DFT results

compound	space group	theory	net moment [μB per atom]	lab value
Fe₂Mn₃O₅	R3̄m	LDA	2.15	-
GaMn₃	Pm3̄m	PBE	1.11	GaMn3 (D022, I4/mmm): saturation moment per atom 0.26 μB